1. CaGe4O9 (C2): LDA calculated smallest direct gap 3.513 eV
2. BeSe2Zn (R3m), uniaxial strain ε = +3% along [0001]: LC-ωPBE calculated smallest direct gap 7.882 eV
3. AgNaRb2Se4Ti (C222), at 2 GPa: LDA calculated smallest direct gap 1.110 eV
4. GaIn2N3 (P-3m1), at 15 GPa: r²SCAN calculated smallest direct gap 1.647 eV